crystal & symmetry & case & functional & result \\
\hline
KMgSb & P4/nmm & at 600 K & r²SCAN+rVV10 & median heat-carrier speed in the most thermally conductive direction 1.6 km s⁻¹; median lifetime of heat-carrying phonons along the direction of highest thermal conductivity 7.3 ps \\
CuYBaS3 & Cmcm & temp. 300 K & r2SCAN meta-GGA & median heat-carrier speed in the most thermally conductive direction 1.9 km s⁻¹; median lifetime of heat-carrying phonons along the direction of highest thermal conductivity 8.1 ps \\
Sn2WO5 & P21/c & at 300 K & r²SCAN+rVV10 & median heat-carrier speed in the most thermally conductive direction 1.6 km s⁻¹; median lifetime of heat-carrying phonons along the direction of highest thermal conductivity 11 ps \\
zirconium triselenide & P2_1/m & temp. 600 K & r²SCAN+rVV10 & median heat-carrier speed in the most thermally conductive direction 2.0 km s⁻¹; median lifetime of heat-carrying phonons along the direction of highest thermal conductivity 6.1 ps \\
BeLiP & P4/nmm & temp. 300 K & r2SCAN meta-GGA & median group velocity of heat-carrying phonons along the direction of lowest thermal conductivity 3.3 km s⁻¹; median lifetime of the phonons responsible for heat conduction along the hardest heat-flow direction 4.2 ps \\
MoInO4 & Cmmm & temp. 600 K & r²SCAN+U & median heat-carrier speed in the most thermally conductive direction 3.3 km s⁻¹; median lifetime of heat-carrying phonons along the direction of highest thermal conductivity 1.6 ps \\
InTeO3Cl & P2_1/c & temp. 300 K & r²SCAN+rVV10 & median group velocity of heat-carrying phonons along the direction of lowest thermal conductivity 1.5 km s⁻¹; median lifetime of the phonons responsible for heat conduction along the hardest heat-flow direction 35 ps \\
YSbSe3 & P2_1/m & temp. 300 K & r²SCAN+rVV10 & median heat-carrier speed in the most thermally conductive direction 1.5 km s⁻¹; median lifetime of heat-carrying phonons along the direction of highest thermal conductivity 17 ps \\
epsilon-silver vanadium oxide & C2/m & temp. 300 K & r2SCAN meta-GGA & median heat-carrier speed in the most thermally conductive direction 2.5 km s⁻¹; median lifetime of heat-carrying phonons along the direction of highest thermal conductivity 0.42 ps \\
ZrCuSiAs-type LaZnAsO & P4/nmm & at 600 K & r2SCAN meta-GGA & median heat-carrier speed in the most thermally conductive direction 1.9 km s⁻¹; median lifetime of heat-carrying phonons along the direction of highest thermal conductivity 3.8 ps \\
Bi2TeSe2 & R3m & temp. 300 K & r²SCAN+rVV10 & median heat-carrier speed in the most thermally conductive direction 1.1 km s⁻¹; median lifetime of heat-carrying phonons along the direction of highest thermal conductivity 21 ps \\
Ba2PbO3 & P-1 & at 300 K & r2SCAN meta-GGA & median group velocity of heat-carrying phonons along the direction of lowest thermal conductivity 0.98 km s⁻¹; median lifetime of the phonons responsible for heat conduction along the hardest heat-flow direction 14 ps \\
CrLaOS2 & Pnma & temp. 600 K & r2SCAN meta-GGA & median heat-carrier speed in the most thermally conductive direction 1.9 km s⁻¹; median lifetime of heat-carrying phonons along the direction of highest thermal conductivity 3.3 ps \\
1T-platinum disulphide & P-3m1 & temp. 600 K & r²SCAN+rVV10 & median group velocity of heat-carrying phonons along the direction of lowest thermal conductivity 1.0 km s⁻¹; median lifetime of the phonons responsible for heat conduction along the hardest heat-flow direction 47 ps \\
Sr2ZnAs2 & Cmc21 & at 300 K & r²SCAN+rVV10 & median group velocity of heat-carrying phonons along the direction of lowest thermal conductivity 1.8 km s⁻¹; median lifetime of the phonons responsible for heat conduction along the hardest heat-flow direction 7.7 ps \\
Ca2ZrS4 & Pbam & at 300 K & r2SCAN meta-GGA & median heat-carrier speed in the most thermally conductive direction 2.5 km s⁻¹; median lifetime of heat-carrying phonons along the direction of highest thermal conductivity 3.2 ps \\
CrEr3S6 & Pnnm & temp. 600 K & r2SCAN meta-GGA & median group velocity of heat-carrying phonons along the direction of lowest thermal conductivity 1.6 km s⁻¹; median lifetime of the phonons responsible for heat conduction along the hardest heat-flow direction 7.1 ps \\
Cr2Te2BrCl & Pmm2 & at 300 K & r²SCAN+rVV10 & median group velocity of heat-carrying phonons along the direction of lowest thermal conductivity 1.2 km s⁻¹; median lifetime of the phonons responsible for heat conduction along the hardest heat-flow direction 74 ps \\
gallium monosulfide & R-3m & temp. 300 K & r²SCAN+rVV10 & median heat-carrier speed in the most thermally conductive direction 2.1 km s⁻¹; median lifetime of heat-carrying phonons along the direction of highest thermal conductivity 33 ps \\
MnCo4S8 & C2/m & temp. 300 K & r2SCAN meta-GGA & median heat-carrier speed in the most thermally conductive direction 2.7 km s⁻¹; median lifetime of heat-carrying phonons along the direction of highest thermal conductivity 11 ps \\
IrRhMg2O8 & Cmmm & temp. 600 K & r2SCAN meta-GGA & median heat-carrier speed in the most thermally conductive direction 3.4 km s⁻¹; median lifetime of heat-carrying phonons along the direction of highest thermal conductivity 4.6 ps \\
tephroite (dimanganese silicate) & - & temp. 300 K & r²SCAN+U & median group velocity of heat-carrying phonons along the direction of lowest thermal conductivity 2.4 km s⁻¹; median lifetime of the phonons responsible for heat conduction along the hardest heat-flow direction 8.4 ps \\
tungsten(IV) telluride & R3m & temp. 600 K & r²SCAN+rVV10 & median group velocity of heat-carrying phonons along the direction of lowest thermal conductivity 0.95 km s⁻¹; median lifetime of the phonons responsible for heat conduction along the hardest heat-flow direction 70 ps \\
YbCsS2 & P6_3/mmc & temp. 300 K & r²SCAN+rVV10 & median group velocity of heat-carrying phonons along the direction of lowest thermal conductivity 1.4 km s⁻¹; median lifetime of the phonons responsible for heat conduction along the hardest heat-flow direction 20 ps \\